Task: estimate the DFT-r2SCAN result for Ba2SrFe3O9 in P-3m1 (strained +1.5% in shear between [11-20] and [1-100]).
Answer: ⟨dNN⟩ 2.070 Å

Q: What does DFT-r2SCAN give for Ba2Cu4Sn3Bi in P-4m2 (constrained to the Ba2Pd4Sn3Bi lattice)?
A: The ⟨dNN⟩ is 2.898 Å and the first-shell ⟨d⟩ at the Cu site is 2.756 Å.

Q: What does DFT-PBEsol give for Sc4CoPt3 in Pmm2 (constrained to the Sc4CoNi3 lattice)?
A: The ⟨dNN⟩ is 2.507 Å and the average Pt-site bond length (9 nearest neighbors) is 2.674 Å.

Q: What does DFT-r2SCAN give for Lu3HfN4 in Cmmm (constrained to the Y3HfN4 lattice)?
A: The ⟨dNN⟩ is 2.354 Å and the average Lu-site bond length (6 nearest neighbors) is 2.414 Å.